First-principles data

We ran PET-OMat-S (machine-learned potential) on InAl4P4Sb in R3m (-1.5% uniaxial strain along [11-20]) and found that its volume is 23.4 Å³/atom. When FeCr2S4 in C2/m (under 12 GPa) is calculated with DFT-r2SCAN, the lowest optical phonon at the zone centre (negative if imaginary) is 171.5 cm⁻¹. We ran r²SCAN+D3(BJ)-ATM on ordered Zr0.75Ti0.25O2 in P-43m ((001) plane strained biaxially by +1.6%) and found that its static dielectric constant is 30.2. When LaTaN2O in Pmc2_1 is calculated with r²SCAN+rVV10, the volume is 13.2 Å³/atom. When NaLi2SbBr6 in R-3 is calculated with DFT-r2SCAN (remark: without LO-TO splitting), the highest zone-center phonon frequency is 262 cm-1. When Pd2HfGe2 in I4/mmm is calculated with PET-OMat-S (machine-learned potential), the volume is 17.0 Å³/atom. We ran DFT-r2SCAN on RbAgH2I4 in I222 (remark: without LO-TO splitting) and found that its highest zone-center phonon frequency is 702 cm-1. We ran WC on PtAgCu2 in Fm-3m and found that its calculated band gap is 0.00 eV. We ran DFT-r2SCAN on NaLi3Sr2O4 in Cm and found that its formation energy is -2.21 eV/atom. We ran WC on ScPt6Zn in P4/mmm (remark: doubtful: it includes the strain energy of another functional's geometry) and found that its formation energy is -0.75 eV/atom. When W6MoRh in Cmmm is calculated with DFT-PBEsol, the density of states within about 0.2 eV of the Fermi level is 0.901 states/eV per atom, the shear modulus (Hill average) is 123.7 GPa, the Young's modulus (Hill average) is 327.4 GPa, the Poisson's ratio (Hill average) is 0.324, the longitudinal speed of sound in a polycrystal is 5.205 km/s and the transverse speed of sound in a polycrystal is 2.655 km/s. We ran MS1 on NaLi2BiBr6 in R-3 and found that its formation energy is -1.33 eV/atom.